DFT results

r²SCAN gives Zr2Ni2In (P4/mbm) a mean atomic volume of 17.1 Å^3/atom. HSE gives inverse perovskite Sr$_3$SbN a K$_{HSE06}$ of 50 GPa, a G$_{HSE06}$ of 41 GPa and an E (HSE06) of 97 GPa.